| Crystal | Symmetry | Case | Theory | Remark | Result |
|---|---|---|---|---|---|
| Mo<sub>0.25</sub>W<sub>0.75</sub>O<sub>3</sub> | P2<sub>1</sub>/c | disordered solid solution | HSE06 | - | calculated SOC-corrected band gap 2.78 eV; calculated band-gap bowing 0.23 eV; bowing parameter with spin-orbit coupling 0.29 eV |
| orthorhombic B4 S7 Sn1(010) slab | Pmn2<sub>1</sub> | Sn-terminated, with B<sub>2</sub>S<sub>2</sub> beneath, from the bulk band edges | r2SCAN | - | CBM depth below vacuum 2.37 eV |
| orthorhombic Be1 Cd1 Se2 | Pna2<sub>1</sub> | Er atom occupying a Cd lattice site, under the most favorable growth conditions for the defect | r2SCAN with HSE06 band edges | further charges may be stable | ΔE<sub>f</sub>(q = +1) with the Fermi energy at the VBM -0.39 eV; ΔE<sub>f</sub>(q = -1) with the Fermi energy at the VBM 5.33 eV |
| triclinic C1 O7 Si1 Y2(001) slab | P-1 | terminated by 2 O, with O beneath | r2SCAN | - | filled surface-state level above E<sub>v</sub> 0.21 eV; energy separation of unfilled surface states below the conduction-band bottom 0.17 eV; mean in-plane tensile surface stress 1.1 N/m |